monoclinic NH₄CuPO₄·H₂O (space group P2₁/c) by r2SCAN+U+rVV10 → modulus of the copper nuclear quadrupole coupling e²Qq/h 82.5 MHz, maximum copper nuclear quadrupole resonance (NQR) frequency 41.7 MHz, Vzz at the P nucleus -1.36 ×10²¹ V/m², η of the EFG at P 0.81
orthorhombic YCuAu (space group Cmcm) by r2SCAN → reflectivity at 450 nm 47 %, reflectivity at 550 nm 44 %, reflectivity at 633 nm 46 %, reflectivity at 650 nm 48 %
C7H5MnNO5 (space group P21/c) by r2SCAN+rVV10 → elastic tensor component C44 37.2 GPa, elastic tensor component C55 12.3 GPa, elastic tensor component C66 8.4 GPa, elastic tensor component C15 -2.9 GPa, elastic tensor component C25 6.4 GPa, elastic tensor component C35 7.6 GPa
monoclinic Ta₂Se₃ (space group C2/m) by r2SCAN+rVV10 → elastic tensor component C11 44.5 GPa, elastic tensor component C12 10.1 GPa, elastic tensor component C13 12.3 GPa, elastic tensor component C22 216 GPa, elastic tensor component C23 34.0 GPa, elastic tensor component C33 236 GPa
tetragonal BaMgSi (space group P4/nmm) by r2SCAN → K0 36 GPa
triclinic MnFeTi₂O₆ (space group P1) by r2SCAN+U → mean combined spin moment of each Mn atom and the polarization it induces 5 Bohr magnetons, mean combined spin moment of each Fe atom and the polarization it induces 4 Bohr magnetons
triclinic Ca₉Ga₁₀Nb₂Si₆O₄₂ (space group P1) by r2SCAN → electron occupation of the 3p subshell per silicon atom 0.9, band center ε_3p − E_VBM of occupied Si states -3.69 eV, electron occupation of the 2p subshell per oxygen atom 5.1, band center ε_2p − E_VBM of occupied O states -2.08 eV
triclinic C₁₁H₁₀N₂ (space group P1̄) by r2SCAN+rVV10 → ratio of bulk modulus to shear modulus 2.28, speed of sound (longitudinal) 3.75 km/s, S-wave velocity VS 1.98 km/s, Debye-averaged speed of sound 2.21 km/s, Debye temperature 313 K, κph,min 0.97 W/mK
rhombohedral HfCu₂Au₂ (space group R3̄m) by r2SCAN → free-carrier plasma frequency 5.84 eV, Fermi-surface rms average of vF 6.74 ×10⁵ m/s, λ × ρ0 10.3 ×10⁻¹⁶ Ω m², smallest intraband plasma frequency 5.09 eV, largest intraband plasma frequency 6.18 eV, product of bulk resistivity and mean free path (ρ0λ) along the optimal axis 9.26 ×10⁻¹⁶ Ω m²
tetragonal BaRhPdIn₂ (space group P4/nmm) by r2SCAN → Ba 5d PDOS at EF (states/eV/Ba atom) 0.46, Rh 4d PDOS at EF (states/eV/Rh atom) 0.58, Pd 4d PDOS at EF (states/eV/Pd atom) 0.21, In 5s PDOS at EF (states/eV/In atom) 0.081, In 5p PDOS at EF (states/eV/In atom) 0.59
tetragonal LaNiPtGa₂ (space group P4/nmm) by r2SCAN → ρ 9.54 g/cm3
rhombohedral Zr₃Ru₄In (space group R3̄m) by r2SCAN → L* (CIELAB colour) 77, a* value -1, CIELAB b* -2, chroma C* 2
tetragonal RuIr₄Ga₅ (space group P4/mmm) by r2SCAN → free-carrier plasma energy without interband screening 4.94 eV, smallest principal Drude plasma energy ħω_p 4.58 eV, lowest plasmon energy ħω_pl 20.11 eV, fraction of incident sunlight absorbed by an opaque specimen 46 %, visible light transmission (VLT) through a 10 nm film 30 %, bandwidth of hyperbolic dispersion 0.00 eV
tetragonal Hf₂Pd₃Pt (space group P4mm) by r2SCAN → absorptive part of the interband relative permittivity at 3 eV 12, absorptive part of the interband relative permittivity at 5 eV 14
orthorhombic NaCd₂GaF₈ (space group Cmmm) by r2SCAN → electron DOS mass mde 0.51 m_0, conduction band effective density of states Nc at 300 K 9e+18 per cm³, energy separation between the two lowest conduction bands 3.56 eV, hole effective mass mp* 5.2 m_0, DOS effective mass m*_DOS (holes) 15 m_0, effective valence band density of states (300 K) 1.4e+21 per cm³
rhombohedral Li₄Sc₃NpSe₈ (space group R3̄m) by r2SCAN → E_f -1.79 eV per atom
orthorhombic Li₅Hg₃ (space group Cmmm) by r2SCAN → mean atoms-in-molecules (AIM) charge on Li 0.85 e, mean atoms-in-molecules (AIM) charge on Hg -1.42 e
tetragonal Rb₃BeH₅ (space group I4/mcm) by HSE06 → computed smallest direct band-gap energy Eg,dir 4.49 eV, computed fundamental gap including spin–orbit effects 4.46 eV
monoclinic Cs₈AuCl₃ (space group C2/m) by r2SCAN+rVV10 → cell volume per atom 63.1 Å3/atom
rutile VO₂ by r2SCAN+U → modulus of the oxygen nuclear quadrupole coupling e²Qq/h 1.59 MHz, maximum oxygen nuclear quadrupole resonance (NQR) frequency 0.470 MHz
rhombohedral SrRh(BO₃)₂ (space group R3̄) by r2SCAN → L* (CIELAB colour) 47, a* value 1, CIELAB b* -4, chroma C* 4
orthorhombic Pr₂Pd₃Ge₅ (space group Ibam) by r2SCAN → minimum palladium–germanium bond distance d_min 2.45 angstrom, minimum praseodymium–germanium bond distance d_min 3.09 angstrom
orthorhombic PdPt₁₄Zn (space group Amm2) by r2SCAN → resistivity–mean free path product along the worst axis 14.7 ×10⁻¹⁶ Ω m²
monoclinic Tl₂PaBr₄F₂ (space group C2/m) by r2SCAN+rVV10 → cell volume per atom 28.5 Å3/atom
CuGa3P2Se2 (space group P-4m2) by r2SCAN + SOC → spin splitting of the valence band 0.00 meV, conduction-band spin splitting 0.00 meV, spin-splitting strength α in the conduction band 0.07 eV Å
monoclinic Ca₄Pt₂Zn₃ (space group C2/m) by r2SCAN → free-carrier plasma energy without interband screening 3.44 eV, smallest principal Drude plasma energy ħω_p 2.78 eV, lowest plasmon energy ħω_pl 9.02 eV, −ε′/ε″ (633 nm) 0.68, fraction of incident sunlight absorbed by an opaque specimen 37 %, visible light transmission (VLT) through a 10 nm film 38 %
orthorhombic Ca₅Al₂Si₂N₈ (space group Pbcn) by r2SCAN → electronic band gap at the r2SCAN level without SOC 3.21 eV
RhBiSb (space group P21/c) by r2SCAN → Rh 4d PDOS at EF (states/eV/Rh atom) 0.078, Bi 6s PDOS at EF (states/eV/Bi atom) 0.010, Bi 6p PDOS at EF (states/eV/Bi atom) 0.091, Sb 5s PDOS at EF (states/eV/Sb atom) 0.016, Sb 5p PDOS at EF (states/eV/Sb atom) 0.078
triclinic Ba₄FePu₃O₁₂ (space group P1̄) by r2SCAN+U → computed E_gap 0.68 eV
orthorhombic Y₂Mg₃Ga₄ (space group Cmce) by r2SCAN → Y 4d PDOS at EF (states/eV/Y atom) 0.92, Ga 4s PDOS at EF (states/eV/Ga atom) 0.043, Ga 4p PDOS at EF (states/eV/Ga atom) 0.35
hexagonal ordered YTe₀.₂₅S₀.₇₅ (space group P6₃/mmc) by r2SCAN → resistivity–mean free path product along the worst axis 80.3 ×10⁻¹⁶ Ω m²
monoclinic SrAg₂FeF₈ (space group P2/m) by r2SCAN+U → electron occupation of the 4d subshell per silver atom 9.6, band center ε_4d − E_VBM of occupied Ag states -1.59 eV, electron occupation of the 3d subshell per iron atom 5.5, band center ε_3d − E_VBM of occupied Fe states -6.26 eV, electron occupation of the 2p subshell per fluorine atom 5.7, band center ε_2p − E_VBM of occupied F states -3.45 eV